Computed values

We ran PBE on the (100) surface plane of AgIn (space group C2/m) (12.2 Å film) and found that its work function is 4.06 eV.
When a (0001)-oriented slab of RbSn3 (about 8 Å thick, with Ba for the outermost Rb) is calculated with PBE, the work function is 3.25 eV.
When a sheet of PdNb2O3S3 (space group Cm) (1 layer) is calculated with PBE+D3(BJ) (remark: doubtful), the work function is 5.39 eV.
We ran LDA on the (11-20) surface plane of PtNi2Cu2Al5 (space group P3m1) (7.9 Å film) and found that its work function is 4.77 eV.
When the (010) surface plane of V2HfTa2C5 (space group Immm) (8.8 Å film) is calculated with PBE, the work function is 3.46 eV.
We ran PBEsol on Bi_Ta in a sheet of tantalum(IV) sulfide (1 in 12) and found that its work function is 5.22 eV.
When the (110) surface plane of rock-salt titanium mononitride (space group Fm-3m) (5.9 Å film) is calculated with PW91, the work function is 2.97 eV. In experiments on TiN (Fm-3m), the work function is 3.74 eV.
We ran PBE on the (101) surface plane of epsilon-titanium dihydride (12.7 Å film) and found that its work function is 4.13 eV.
We ran PBE+D2 on the (110) surface of NiAl4 (space group I4/m) (17.3 Å film) and found that its work function is 4.36 eV.
When the (10-10) surface plane of Zr3Te2S (space group R32) (3.7 Å film) is calculated with PBEsol, the work function is 4.18 eV.
We ran LDA on the (001) surface plane of tantalum hemicarbide (space group Fd-3m) (8.8 Å film) and found that its work function is 4.30 eV.
When the (100) surface plane of InGa2B2P5 (space group I-4m2) (7.2 Å film) is calculated with PBE+D3(BJ), the work function is 4.57 eV.